DFT results

When orthorhombic Pd3Zn (space group No. 47) is calculated with DFT-PBEsol, the calculated band gap E_g is 0.00 eV.